RuFeTiGe [F-43m], neutral Fe-site vacancy (V_{Fe}), Fe-rich growth conditions / r2SCAN / E_f 0.03 eV
CdMg5O6 [C2/m], neutral Mg-site vacancy (V_{Mg}), 4h site at (0, 0.17, 0.5), Mg-rich conditions / r2SCAN / E_f 7.99 eV
SnPd5P [P4/mmm], neutral Pd-site vacancy (V_{Pd}), Wyckoff 1a, (x, y, z) = (0, 0, 0), Pd-rich chemical potentials / r2SCAN / E_f 1.06 eV
In4PdLa [Cmcm], neutral Pd-site vacancy (V_{Pd}), Pd-rich growth conditions / r2SCAN / E_f 1.64 eV
Au3La3Sb4 [I-43d], neutral Sb-site vacancy (V_{Sb}), Sb-rich growth conditions / r²SCAN+rVV10 (remark: ends as Au on Sb's site beside a vacancy of Au) / E_f 2.08 eV
Pt15Mg4Sb [P4/mmm], neutral Pt-site vacancy (V_{Pt}), Pt-rich chemical potential, lattice site 1c, frac. coords. [0.5, 0.5, 0] / r2SCAN / E_f 0.09 eV
GaMo4S8 [R3m], neutral Mo vacancy, site 9b at 0.2 0.8 0.2, Mo-rich / r2SCAN / E_f 2.93 eV
Ir3Y2Ge5 [Ibam], neutral Ge-site vacancy (V_{Ge}), Wyckoff site 8g, x = 0, y = 0.22, z = 0.25, germanium-rich environment / r2SCAN / E_f 1.60 eV